First-principles data

LaPt2Si (R-3m) by DFT (PBEsol) → C13 89.30 GPa, C33 162.0 GPa, C44 23.06 GPa, intraband plasma frequency ωp (isotropic average) 5.272 eV, intraband plasma energy for polarisation parallel to the basal plane 5.926 eV, c-axis Drude plasma frequency 3.625 eV
Mg3BN3 (P4/mmm) by vdW-DF3-opt1 (remark: doubtful: the gap is so narrow that the bands may be inverted) → directionally averaged hole effective mass (harmonic mean) 0.781 mₑ